Computed values

compound; symmetry; system; theory; remark; result
Al₈Mo₃; C2/m; 0.2 at.% Mo-rich, unit cell with β = 101°; RPBE + transition-state theory with r2SCAN vibrations; "the same calculation in r2SCAN missed its lab check on diffusion in compounds; a lower path may exist"; "Arrhenius activation energy at 300 °C of the net-transport (not tracer) diffusivity of Mo (along a) 2.63 eV; log10 of the net-transport (not tracer) diffusivity of Mo in cm²/s at 100 °C (along a) -38.7; log10 of the net-transport (not tracer) diffusivity of Mo in cm²/s at 300 °C (along a) -26.3; log10 of the net-transport (not tracer) diffusivity of Mo in cm²/s at 400 °C (along a) -22.9"
Al5Mo; R-3c; 0.2 at.% excess Mo; RPBE + transition-state theory with r2SCAN vibrations; "the same calculation in r2SCAN missed its lab check on diffusion in compounds; a lower path may exist"; "Arrhenius activation energy at 300 °C of the net-transport (not tracer) diffusivity of Mo (in the basal plane) 1.92 eV; log10 of the net-transport (not tracer) diffusivity of Mo in cm²/s at 100 °C (in the basal plane) -29.8; log10 of the net-transport (not tracer) diffusivity of Mo in cm²/s at 300 °C (in the basal plane) -20.8; log10 of the net-transport (not tracer) diffusivity of Mo in cm²/s at 400 °C (in the basal plane) -18.3"
Mo₅Si₃; I4/mcm; 0.2 atomic percent excess molybdenum; PBEsol + transition-state theory with r2SCAN vibrations; "the same calculation in r2SCAN missed its lab check on diffusion in compounds; a lower path may exist"; "Arrhenius activation energy at 300 °C of the net-transport (not tracer) diffusivity of Mo (along c) 3.71 eV; log10 of the net-transport (not tracer) diffusivity of Mo in cm²/s at 100 °C (along c) -50.2; log10 of the net-transport (not tracer) diffusivity of Mo in cm²/s at 300 °C (along c) -32.7; log10 of the net-transport (not tracer) diffusivity of Mo in cm²/s at 400 °C (along c) -27.9"